Computed values

r2SCAN ΔSCF on r2SCAN+rVV10 geometries predicts that a surface Al atom (bonded to 5 O; 0.4 Å below the surface's top heavy atom; one of 10 alike) of clean α-Al2O3(1-102) slab has a core-level Al 2p3/2 binding-energy shift (relative to the substrate's own line) of 0.37 eV, an initial-state part of the Al 2p3/2 shift (relative to the substrate's own line) of 0.13 eV and a final-state (screening) part of the Al 2p3/2 shift (relative to the substrate's own line) of 0.24 eV.